Calculated properties

Q: What does PET-MAD-S 1.6 (machine-learned potential) give for Mg2BeCd3Te6 (P3m1)?
A: The mean atomic volume is 33 Å3/atom.

Task: estimate the MACE-MPA-0 (machine-learned potential) result for BaSnCuSe3 (P21/m) (-2% biaxial strain in the (010) plane).
Answer: mean atomic volume 28 Å3/atom